Computed values

[HSE] Al4NiPtRu2 (No. 166), (11-20) slab, 4.2 Å thick (remark: doubtful: it includes the strain energy of another functional's geometry): γ_surf = 2.23 J/m2
[DD-RSH-CAM] zinc-blende CdS (F-43m): calculated widest band gap in the vicinity of the Fermi level = 2.437 eV, calculated energy separation between the highest filled and lowest empty states = 2.437 eV [lab value: band gap 2.42 eV (sphalerite, 298 K)]
[HSE] PtTi2 (No. 139), (100) slab, 11.0 Å thick (remark: doubtful: it includes the strain energy of another functional's geometry): γ_surf = 2.43 J/m2
[HSE] La6CSb2 (No. 225), (111) slab, 5.8 Å thick: calculated band gap = 0.00 eV
[DD-RSH-CAM] GeSiO4 (No. 82), Al_Ge, 1 out of 5: net μ_spin per cell = 1 Bohr magnetons, maximum atom-resolved spin moment = 0.235 Bohr magnetons
[v2-sregTM] In4Pt (No. 125), (101) slab, 4.3 Å thick (remark: doubtful): DOS within ~0.2 eV of EF = 0.495 states/eV per atom
[vdW-DF2] MnNi3Ga2 (P-3m1): magnetic moment = 0.62 μ_B/atom
[HSEsol] hcp Ti, Sr_Ti, 5.56% Sr-doped: DOS within ~0.4 eV of EF = 0.721 states/eV per atom
[rMS-RPBEl] TiCrMnAl (F-43m) (remark: doubtful: it includes the strain energy of another functional's geometry): formation enthalpy = -0.20 eV atom⁻¹
[HSE] CrWV3 (No. 12), (001) slab, 5.8 Å thick: work function = 3.79 eV
[GGA-PBEsol] Ga4Ni3IrY2 (No. 115), Vac_Ga[0] (site 3 of 3), 30-atom cell, chemical potentials of the pure elements: formation energy = 2.00 eV
[r²SCAN] SrAgAl6 (P4/mmm), neutral Ag vacancy, 32-atom cell: average nearest-neighbor outward relaxation at the defect site = -0.164 angstrom, largest displacement of a host atom = 0.164 angstrom